{"formula": "YPd6In", "sg": "P4/mmm, #123", "xc": "r2SCAN meta-GGA", "real part ε1 of the complex permittivity for 633 nm light": 6.1, "imaginary part of the dielectric function at 633 nm": 25}
{"formula": "CaGa6", "sg": "P4/mmm, #123", "xc": "r2SCAN meta-GGA", "number of electrons in occupied 4s states per Ga atom": 1.0, "band center ε_4s − EF of occupied Ga states [eV]": -6.83, "number of electrons in occupied 4p states per Ga atom": 2.2, "band center ε_4p − EF of occupied Ga states [eV]": -3.67}